Simulation summary

r2SCAN predicts that the recoil ejection of AlO from the surface of O/Al(110) at a coverage of 4.4 atoms/nm² (outward-normal kick to the whole AlO group incl. shared ligands, 1 Al-Al, 3 Al-O and 1 O-Al bonds to the surface, Al 0.94 Å below the highest atom, 0.90 nm² cell, 0 K) has an avg. Bader charge (bonded Al neighbors, pre-kick) of 1.16 e and an avg. Bader charge (bonded O neighbors, pre-kick) of -1.72 e.